the magnesium cadmium zinc oxide MgCdZn₂O₄ (Pmm2, orthorhombic) (under biaxial strain of -2% in the (100) plane) was studied in DFT-LDA (remark: doubtful), where its mean electronic relative permittivity equals 5.150 and its long-wavelength refractive index (mean over directions) equals 2.269.
the potassium thallium iodide KTlI₂ (P4/mmm, tetragonal) was studied in DFT (PBE), where its mean electronic relative permittivity equals 4.555, its long-wavelength refractive index (mean over directions) equals 2.134 and its lowest optical phonon at the zone centre (negative if imaginary) equals 16.43 cm⁻¹.
the magnesium zinc oxide MgZn₃O₄ (P3m1, trigonal) (uniaxial strain ε = -2% along [0001]) was studied in DFT (PBEsol) (remark: doubtful), where its mean electronic relative permittivity equals 4.417 and its long-wavelength refractive index (mean over directions) equals 2.102.
Ga₆P₅As (P3m1, trigonal) ([0001], [11̄00] shear strain component = +6.75%) was studied in DFT (PBEsol) (remark: doubtful), where its mean electronic relative permittivity equals 10.90 and its long-wavelength refractive index (mean over directions) equals 3.302.